Calculated properties

| formula | case | method | remark | hydrogen binding energy with respect to interstitial H 5.3 Å into amorphous In3GaZn2O8 (positive = bound), Fermi level at the valence-band maximum of amorphous In3GaZn2O8 [eV] | Eb(H) referenced to H interstitial 5.3 Å inside a-In3GaZn2O8, bound > 0, EF = midgap of a-In3GaZn2O8 [eV] |
|---|---|---|---|---|---|
| O vacancy with added H near the amorphous Al2O3/amorphous In3GaZn2O8 interface | at a depth of 2.6 Å in amorphous In3GaZn2O8 from interface 1 | hybrid DFT (HSE06) | one site in one model; the defect moves or rebonds away from this site; a lower structure may be missing; the passivant doesn't stay bonded at the defect; includes a wider rearrangement of the stack; its depth differs with its charge; not checked against measurements | -0.04 | -0.04 |